Calculated properties

Hg2O [C2/c] was studied in r²SCAN+rVV10, where its energy of formation equals -0.3 eV per atom.
Within r²SCAN+D4, H$_{4}$P$_{2}$O$_{3}$ [C2, no. 5] is found to have an energy of formation of -1.0 eV per atom.
Within r2SCAN, ScFe6Ge6 [P6/mmm] is found to have an energy of formation of -0.2 eV per atom.
Sc$_{2}$K$_{2}$GeS$_{5}$ [R3m, no. 160] was studied in r²SCAN+rVV10, where its energy of formation equals -1.7 eV per atom.
TcFeBa$_{2}$O$_{6}$ [P4/mmm, no. 123] was studied in r²SCAN+U, where its energy of formation equals -2.4 eV per atom.
Within r2SCAN, LiTaN2 [R-3m] (no spin) is found to have an energy of formation of -1.2 eV per atom.
Within r2SCAN, PdCo$_{2}$Ti$_{3}$Sb$_{3}$ [Imm2, no. 44] is found to have an energy of formation of -0.6 eV per atom.
HgF2 [P63/mmc] was studied in PBE, where its energy of formation equals -1.2 eV per atom. Experimentally, HgF2 (Fm-3m) has a formation enthalpy of -422.58 kJ/mol, or -1.4599 eV/atom (298 K).
Within r2SCAN, A15 AuTa$_{3}$ is found to have an energy of formation of -0.1 eV per atom.
Within HSE06, HfLuO$_{2}$N [P3m1, no. 156] is found to have an energy of formation of -2.8 eV per atom.
HfGeS3 [P21/m] was studied in r²SCAN+rVV10, where its energy of formation equals -1.2 eV per atom.
Lu3Ir2 [R-3] was studied in r2SCAN, where its energy of formation equals -0.9 eV per atom.